DFT (PBEsol) gives Zn3S2Se [#186] (remark: without LO-TO splitting) a maximum zone-center phonon frequency (no LO-TO splitting) of 335 1/cm.
DFT (LDA) predicts that TaNi2Ge3 [#123] has a DOS within ~0.4 eV of E_F of 0.549 states/eV per atom.
PET-OMAD-S (machine-learned potential) predicts that SrMg2InZn [#107] has a stiffness matrix element C44 of 26.02 GPa and a ν (Hill average) of 0.361.
DFT (r2SCAN) gives YMoO4 [#15] a magnetic moment of 0.17 Bohr magnetons per atom.